First-principles data

LiNiP in P4/nmm, #129, (100) face, 7.5 Å thick layer | PBE | N(E) within ~0.2 eV of EF: 0.590 states/eV per atom
Hf3Sb in P63/mmc, #194 | PBEsol | N(E) within ~0.2 eV of EF: 1.204 states/eV per atom
CoNiAl2 in P4/mmm, #123 | PBE | N(E) within ~0.2 eV of EF: 0.463 states/eV per atom | mean magnitude of the group velocity on the Fermi surface: 4.876 10⁵ m/s | spin polarization ratio near the Fermi energy: 19.14 % | maximum spin magnetic moment on a single atom: 0.519 Bohr magnetons
L21 TiCo2Sn, (110) face, 4.2 Å thick layer | PBE | theoretical energy gap: 0.00 eV
YMoSe3 in P3m1, #156, atomically thin sheet, layer number N = 1 | PBE+rVV10L | net magnetic moment μ: 0.23 μ_B/atom
ordered W0.5Mo0.5O3 in Pm, #6, atomically thin sheet, layer number N = 1 | LAK (remark: doubtful) | E_vac − E_CBM: 6.99 eV
ordered Zr0.5Ti0.5N in P4/mmm, #123, (110) face, 6.7 Å thick layer | PBE | E_surf: 1.25 J/m²
ordered InP0.5As0.5 in R3m, #160, neutral point defect V_As (site 1 of 2), 32-atom host supercell, chemical potentials taken from the elemental phases | PBE | formation energy: 2.24 eV